First-principles data

[HSE06] MgAl2O4 spinel (Fd-3m), Ce on Al's site: minimum Ce–O interatomic distance in charge state +1 = 2.17 Å, Ce off-site displacement, q = +1 = 0.00 Å, minimum Ce–O interatomic distance in charge state 0 = 2.26 Å, Ce off-site displacement, q = 0 = 0.01 Å, minimum Ce–O interatomic distance in charge state -1 = 2.28 Å, Ce off-site displacement, q = -1 = 0.05 Å